DFT results

Q: What does HSE06 (relaxed in HSE06) give for a substitutional chlorine impurity (Cl_O) in an amorphous oxide of Ga and Zn in the atomic ratio 2:1 (site: O, original bonds: O–Ga 1.83 Å, O–Ga 1.84 Å, O–Zn 2.02 Å) (remark: a learned potential made the glass; not checked against measurements; one site in one model; includes a lasting rearrangement of the glass)?
A: The reaction energy for filling the oxygen vacancy with ½Cl2 (charge state 0 → +1, Fermi level at the CBM, negative if favorable) is -1.57 eV.

Task: estimate the HISS result for a substitutional chlorine impurity (Cl_O) in amorphous InGaZnO4 (first shell of the O site before the defect is introduced: Ga at 1.83 Å, Zn at 1.93 and 1.96 Å) (remark: a learned potential made the glass; not checked against measurements; one site in one model; includes a lasting rearrangement of the glass).
Answer: reaction energy for filling the oxygen vacancy with ½Cl2 (charge state 0 → +1, Fermi level at the CBM, negative if favorable) -3.08 eV and reaction energy for filling the oxygen vacancy with ½Cl2 (charge state +2 → +1, Fermi level at the CBM, negative if favorable) -3.18 eV

Q: What does HSE06 (relaxed in HSE06) give for Cl on O's site in amorphous In-Ga-Zn oxide (In:Ga:Zn = 4:1:1) (mean over sites) (remark: a learned potential made the glass; not checked against measurements; the sites that gave a value needn't be typical)?
A: The reaction energy for filling the oxygen vacancy with ½Cl2 (charge state +2 → +1, Fermi level at the CBM, negative if favorable) is -1.10 eV.